Calculated properties

[HSE06 ΔSCF on r2SCAN+rVV10 geometries] hydroxylated m-HfO₂(1̄11) termination (per nm²: 2.3 terminal OH, 2.3 μ-OH, 2.3 H₂O), surface Hf atom (bonded to 6 O, and to N of the adsorbate; 1.9 Å below the adsorbate-free surface's top heavy atom) beside the adsorbed product of the step O-H* + Sn(NMe2)4 → O-Sn(NMe2)3* + HNMe2, surface concentration Γ = 0.76 nm⁻² (remark: its lab check passed, but had no case like this; its calibration, in a metal, may not carry over; the product may have lower forms; less sure for a transition metal in a compound): Hf 4f7/2 core ionization energy (relative to the vacuum level of the surface with no adsorbate, calibrated using one experimental peak) = 20.95 eV